Calculated properties

formula, system, method, remark, result
the reaction Ru(PF3)5* → Ru(PF3)4* + PF3* on Ru(0001) precovered with 2.5 I per nm², 1.59 nm² cell, harmonic transition-state theory on r²SCAN+rVV10//rev-vdW-DF2, the same calculation in rev-vdW-DF2 missed its lab check on clean surfaces' barriers; an adsorbed state may be short-lived; the layer rearranges into a lower form than its reference; the layer has a lower arrangement that the search missed; the search may have missed a lower arrangement of the layer; the saddle is mainly another motion than the bond's breaking; further bonds break past the saddle, "log10 of the backward rate constant in s⁻¹ (300 °C, per site at unit coverages) -21.7"
clean Cu(111), "C atom (bonded to 2 H, C and S; one of 2 alike) of intact adsorbed Et2S, 1.14 nm⁻² coverage", PBEsol ΔSCF on r²SCAN+rVV10 geometries, not checked against measurements, "core-level C 1s binding-energy shift (relative to C bonded to 2 H, C and S in gaseous Et2S, after adding the adsorbate-free surface's work function) -0.82 eV"
bare β-Ga2O3(010), "reaction Ga* + 3 HCl(g) + N2H4(g) → Ga vacancy holding 3 H + GaCl3(N2H4)(g) at a top Ga atom (originally bonded to 3 O), 1.37 nm² cell", HSE06-D3(BJ)//r²SCAN+rVV10, "not checked against measurements; the surface is metastable, as it has a lower form", overall reaction energy per atom removed -5.46 eV
interstitial Ti in porous organosilicate glass (SiCOH) (methyl:Si ratio 2:3), "in charge state +1, mean value across supercells", r²SCAN, not checked against measurements; the glass is a bond-switching model; a lower path may be missing; an electronic state is unsure, barrier to migrate 10 Å from its lowest site 1.85 eV